Simulation summary

1. Σ41 (540)[001] symmetric tilt grain boundary in bcc Mo: r²SCAN d_min(Mo-Mo) 2.44 Å